We ran HSE06 on Hf2InB2 (space group Cmmm) (remark: doubtful: it includes the strain energy of another functional's geometry) and found that its E_form is -0.7 eV atom⁻¹. We ran PET-OMAD-S (machine-learned potential) on HgZn2S3 (space group Cmc21) and found that its cell volume per atom is 21 Å³/atom.